| Crystal | Space group | System | Theory | Remark | Mean electron mass [electron masses] | observed |
|---|---|---|---|---|---|---|
| Mo2Se3Te | P3m1 | +0.8% biaxial strain in the (0001) plane | r2SCAN+rVV10 | - | 0.72 | - |
| Bi5SbTe9 | - | 2D form | optB88-vdW | - | 0.10 | - |
| BaSr2Ti3O9 | P4/mmm | - | PBEsol | - | 0.55 | - |
| LaNaOS | P4/nmm | - | revPBE | - | 0.41 | - |
| WMo3Te8 | Imm2 | ε_[010] = -1.2%, uniaxial | rev-vdW-DF2 | doubtful | 0.48 | - |
| beta-GaSe | P63/mmc | +2.4% biaxial strain in the (0001) plane, other dimensions held | PBE+D3(BJ) | - | 0.08 | unstrained GaSe (hexagonal, P63/mmc): electron mass = 0.5 m_e (in the basal plane) |
| germanium monoxide | - | 2D form | PBEsol | - | 0.40 | - |
| CdZn6O7 | Imm2 | +2.4% (010) biaxial strain, out-of-plane dimension fixed | LDA | doubtful: the gap is so narrow that the bands may be inverted | 0.06 | - |